{"formula": "Ga₃AsSe₃", "sg": "#8", "case": "600 K", "xc": "r²SCAN+rVV10", "percentage ratio of third-order to harmonic forces under classical thermal sampling": 24, "% of heat-carrying phonon scattering from 4ph processes": 25, "coherence contribution to lattice thermal conductivity in percent": 3}
{"formula": "PdGeO4", "sg": "C2/m", "case": "at 600 K", "xc": "r²SCAN+rVV10", "percentage ratio of third-order to harmonic forces under classical thermal sampling": 16, "% of heat-carrying phonon scattering from 4ph processes": 6, "coherence contribution to lattice thermal conductivity in percent": 1}